compound	space group	theory	result
UPtAl	P$\bar{6}$2m, #189	r2SCAN	magnitude of the U spin magnetic moment with spin-orbit coupling 1.99 μ_B
RhPt$_3$	Cmmm, #65	r2SCAN	magnitude of the Rh spin magnetic moment with spin-orbit coupling 0.42 μ_B; magnitude of the Pt spin magnetic moment with spin-orbit coupling 0.21 μ_B; total spin magnetic moment with spin-orbit coupling 1.01 μB per formula unit
CoPaNpS$_4$	P$\bar{1}$, #2	r2SCAN	magnitude of the Co spin magnetic moment with spin-orbit coupling 1.71 μ_B; magnitude of the Pa spin magnetic moment with spin-orbit coupling 0.42 μ_B; magnitude of the Np spin magnetic moment with spin-orbit coupling 3.40 μ_B
HfTaFe	I4mm, #107	r2SCAN	magnitude of the Ta spin magnetic moment with spin-orbit coupling 0.22 μ_B; magnitude of the Fe spin magnetic moment with spin-orbit coupling 1.57 μ_B; total spin magnetic moment with spin-orbit coupling 0.86 μB per formula unit
Zr$_2$Co$_3$Pt	R$\bar{3}$m, #166	r2SCAN	magnitude of the Zr spin magnetic moment with spin-orbit coupling 0.27 μ_B; magnitude of the Co spin magnetic moment with spin-orbit coupling 1.62 μ_B; total spin magnetic moment with spin-orbit coupling 3.54 μB per formula unit
Pu$_2$Ti$_2$O$_7$	C2/m, #12	r2SCAN+U	magnitude of the Pu spin magnetic moment with spin-orbit coupling 4.21 μ_B
La$_2$InSn	Imma, #74	r2SCAN	magnitude of the La spin magnetic moment with spin-orbit coupling 0.16 μ_B
TlYPuCl$_6$	P$\bar{3}$1c, #163	r2SCAN+U	magnitude of the Pu spin magnetic moment with spin-orbit coupling 5.27 μ_B; total spin magnetic moment with spin-orbit coupling 5.85 μB per formula unit
CaBiRh$_2$O$_6$	R3, #146	r2SCAN	magnitude of the Rh spin magnetic moment with spin-orbit coupling 0.11 μ_B; total spin magnetic moment with spin-orbit coupling 0.50 μB per formula unit
Ca$_2$YOsO$_6$	P2$_1$/c, #14	r2SCAN	magnitude of the Os spin magnetic moment with spin-orbit coupling 1.34 μ_B
Cr$_3$RhIr$_2$	Imma, #74	r2SCAN	magnitude of the Cr spin magnetic moment with spin-orbit coupling 2.72 μ_B
RbTlNpSe3	P21/m	r2SCAN+rVV10	magnitude of the Np spin magnetic moment with spin-orbit coupling 2.84 μ_B
FeSb$_2$O$_3$Br$_2$	P$\bar{1}$, #2	r2SCAN+U+rVV10	magnitude of the Fe spin magnetic moment with spin-orbit coupling 3.41 μ_B
Ag$_3$MnI$_2$Cl$_6$	C2/m, #12	r2SCAN+U+rVV10	magnitude of the Ag spin magnetic moment with spin-orbit coupling 0.15 μ_B; magnitude of the Mn spin magnetic moment with spin-orbit coupling 3.98 μ_B; magnitude of the I spin magnetic moment with spin-orbit coupling 0.22 μ_B; total spin magnetic moment with spin-orbit coupling 2.80 μB per formula unit
KTlOs$_2$O$_8$	C2/m, #12	r2SCAN	magnitude of the Os spin magnetic moment with spin-orbit coupling 0.29 μ_B
ZnCrPuO$_6$	P$\bar{3}$1c, #163	r2SCAN+U	magnitude of the Cr spin magnetic moment with spin-orbit coupling 2.25 μ_B; magnitude of the Pu spin magnetic moment with spin-orbit coupling 1.47 μ_B; total spin magnetic moment with spin-orbit coupling 3.93 μB per formula unit
RbSn2MoF8	P-1	r2SCAN+U	magnitude of the Mo spin magnetic moment with spin-orbit coupling 1.73 μ_B
CaEu$_2$Ag$_3$Pb$_3$	P$\bar{6}$m2, #187	r2SCAN	magnitude of the Eu spin magnetic moment with spin-orbit coupling 6.82 μ_B
BaYb2CoO5	Pnma	r2SCAN+U	magnitude of the Yb spin magnetic moment with spin-orbit coupling 0.82 μ_B; magnitude of the Co spin magnetic moment with spin-orbit coupling 2.46 μ_B; total spin magnetic moment with spin-orbit coupling 3.00 μB per formula unit
Na$_4$CeNp$_3$S$_8$	R$\bar{3}$m, #166	r2SCAN	magnitude of the Ce spin magnetic moment with spin-orbit coupling 0.99 μ_B; magnitude of the Np spin magnetic moment with spin-orbit coupling 3.52 μ_B; total spin magnetic moment with spin-orbit coupling 12.61 μB per formula unit
Cr$_2$Ni$_5$Ir	Pbam, #55	r2SCAN	magnitude of the Cr spin magnetic moment with spin-orbit coupling 2.51 μ_B; magnitude of the Ni spin magnetic moment with spin-orbit coupling 0.28 μ_B; magnitude of the Ir spin magnetic moment with spin-orbit coupling 0.48 μ_B; total spin magnetic moment with spin-orbit coupling 3.55 μB per formula unit
CrFePt14	P4/mmm	r2SCAN	magnitude of the Cr spin magnetic moment with spin-orbit coupling 3.01 μ_B; magnitude of the Fe spin magnetic moment with spin-orbit coupling 3.55 μ_B
Nb$_2$VSn	Ama2, #40	r2SCAN	magnitude of the V spin magnetic moment with spin-orbit coupling 1.33 μ_B
CoPt	Pmma	r2SCAN	magnitude of the Co spin magnetic moment with spin-orbit coupling 2.23 μ_B; magnitude of the Pt spin magnetic moment with spin-orbit coupling 0.44 μ_B; total spin magnetic moment with spin-orbit coupling 2.53 μB per formula unit